Calculated properties

amorphous InGaZnO4 quenched at 270 K/ps, Zn atom (bonded to 5 O; to 4 O without the defect; 3.02 Å from the defect) at an O vacancy (charge +2; the missing O was bonded to 1 Ga and 2 Zn; nearest metals Ga at 2.0 Å, Ga at 3.0 Å, Zn at 3.0 Å, Zn at 3.0 Å and Ga at 3.1 Å) by r2SCAN (remark: such values missed their lab check; a learned potential made the glass; includes a lasting rearrangement of the glass) => nuclear quadrupole coupling constant C_Q of ⁶⁷Zn 15.2 MHz, electric field gradient asymmetry parameter 0.39